[DFT (r2SCAN)] HfGeO4 in I41/amd: ΔE_f = -2.81 eV per atom
[G₀W₀@r2SCAN] Rb₂SiS₃ in C2/m: computed E_g^G₀W₀ = 5.16 eV
[DFT (r2SCAN)] ferroelectric perovskite TiCdO₃(010) surface in Pna2₁: surface energy σ = 1.00 J m-2
[DFT (r2SCAN)] SrPd3Bi2 in C2/m: ΔE_f = -0.55 eV per atom
[DFT (r2SCAN)] AlNd₂Ge₂As₄ in C2/m: mean atomic volume = 23.1 Å3/atom
[DFT (r2SCAN)] Zn₂PdBa₃(201) surface in Pnma: surface energy σ = 0.40 J m-2
[r2SCANh] MgZn7Ta8O28 in C2: mean atomic volume = 12.8 Å3/atom
[hybrid DFT (HSE06)] Nd₂GeP in Cmcm: ΔE_f = -1.37 eV per atom
[r2SCAN+rVV10] ZnAg₂SiTe₄(001) surface in I4̄ (remark: may be polar): surface energy σ = 0.54 J m-2
[hybrid DFT (HSE06)] BiSmCaSrO₆ in P1̄ (remark: 4f levels left out): computed band gap = 3.63 eV
[DFT (r2SCAN)] Rh₂O₃(II), (102) surface plane: surface energy σ = 1.88 J m-2
[DFT (r2SCAN)] HfGeTe in P4/nmm: ΔE_f = -0.76 eV per atom
[r2SCAN+rVV10] In2TeS2 in I41md, neutral S vacancy, S-rich: formation energy E_f = 2.02 eV
[DFT (r2SCAN)] GaPdNi in C2/m: magnetization M = 0.00 μB per atom
[DFT (r2SCAN)] ferroelectric NbLiO₃: self-trapped hole level depth = 2.10 eV, E_ST(h⁺) = 0.728 eV
[r2SCAN+U] SrV10O15 in Cmce, (001) surface (remark: with the H2O split): cation-site H₂O adsorption energy = -2.28 eV, cation-site adsorption energy of CO relative to that of H₂O = 0.61 eV
[DFT (r2SCAN)] cubic antiperovskite BiCa₃N: bulk modulus B_0 = 59 GPa
[DFT (r2SCAN)] Ti2GeC MAX phase in P63/mmc: bulk modulus B_0 = 166 GPa [measured: bulk modulus 211 GPa (298 K, compression)]
[DFT (r2SCAN)] Ta₂CdBa₃O₉ in P3̄m1: computed band gap = 4.10 eV
[DFT (r2SCAN)] NiCo in Pmma: mean atomic volume = 10.6 Å3/atom
[r2SCAN+rVV10] PdCd₄Ag₈Ge₃Te₁₂Se₄(010) surface in Cm (remark: perhaps lowered by a distortion): surface energy σ = 0.41 J m-2
[evGW0 from r2SCAN] tetragonal MoBaO₄: lowest direct quasiparticle bandgap at the evGW₀ level = 6.96 eV [measured: optical gap 4.3 eV (scheelite, powder, solid-state synthesis at 900 C, crystallite size 154 nm, UV-Vis absorption)]
[DFT (r2SCAN)] Dy3U2Ru4 in C2/m, (20-1) surface: surface energy σ = 1.33 J m-2
[RPBE] RuGe₂(110) surface in C2/m: electron work function = 4.45 eV